| Compound | Symmetry | Case | Functional | Remark | Result |
|---|---|---|---|---|---|
| BaAg3Ga | I4mm | - | AM05 | - | volume per atom 23.3 Å3/atom |
| CdHg2Te3 | Cmc21 | - | r2SCAN+rVV10 | - | volume per atom 34.7 Å3/atom |
| CoPd5 | P-62m | +2.25% biaxial strain in the (10-10) plane | DFT-HSE06 | doubtful: the cells may be in different spin or electronic states, so their differences needn't come from the stated change | electronic density of states near the Fermi level (within about 0.2 eV) 0.520 states/eV per atom; near-E_F spin polarization -57.90 %; highest spin magnetic moment among all atomic sites 2.696 μ_B; strain energy -54.41 meV/atom; mean in-plane normal stress in the tension-positive convention 4.873 GPa |
| TaHfSi2P2 | P4mm | - | DFT-PBEsol | - | electronic density of states near the Fermi level (within about 0.2 eV) 0.206 states/eV per atom; Hill-averaged shear modulus G_H 90.73 GPa; VRH-averaged elastic modulus E 230.2 GPa; c11 298.3 GPa; c12 94.03 GPa; c13 85.18 GPa |
| Ga3AlNSbAs2 | Pm | - | SOGGA11 | - | electronic density of states near the Fermi level (within about 0.4 eV) 0.172 states/eV per atom; mixing energy relative to Ga3AlNAs3 and Ga3AlNSb3 in the Pm structure 26.35 meV/atom |
| Ti2PtIrCu2Al2 | P-4m2 | - | DFT-r2SCAN | - | mass density 9.779 g/cm³; average nearest-neighbor distance 2.627 Å; length of lattice vector a 4.306 Å; c-axis length 6.082 Å; average distance from the Ir site to its 8 nearest neighbors 2.624 Å |
| Mg4CdO5 | I4/m | - | mTASK | doubtful | orientationally averaged effective hole mass (harmonic average) 1.494 mₑ |
| B2NP | Pmn21 | - | DFT-PBEsol | - | CBM effective mass 0.64 mₑ |